Computed values

Crystal; Space group; Case; Functional; Cell volume per atom [Å3/atom]
In4AlP3SbAs; Cm; P1 order with 67% unlike pairs; PET-MAD-S 1.6 (machine-learned potential); 26.8
InAl4Sb5; Imm2; -; r2SCAN; 30.5
TaZr4W5; P4/mmm; -; PBEsol; 17.9
CSi₄; I4₁/amd; -; PBEsol; 15.6